Calculated properties

a-Sn-Zn-O (Sn:Zn = 1:1) containing an H_i defect, charge +1, hydroxyl O bonded to Sn at 2.04 Å and Zn at 2.14 and 2.16 Å, next O at 1.7 Å from H by r2SCAN (remark: a learned potential made the glass; this method's wavenumbers just missed their lab check) -> harmonic wavenumber of the O–H stretching mode 2996 cm-1, O-H bond length 1.002 Å, Bader charge on H 0.63 e